Computed values

HfTe2 (space group Fd-3m)
functional: r2SCAN+rVV10
average volume per atom: 31.1 Å3/atom

RuOsSi4 (space group Cm)
functional: DFT-r2SCAN
average volume per atom: 14.0 Å3/atom